{"formula": "face-centered cubic Ru", "xc": "AM05", "remark": "doubtful: it includes the strain energy of another functional's geometry", "energy relative to the hcp structure [meV/atom]": 127.8}
{"formula": "fcc La", "sg": "Fm-3m", "xc": "CHGNet 0.3.0 (machine-learned potential)", "energy relative to the hcp structure [meV/atom]": 0.00}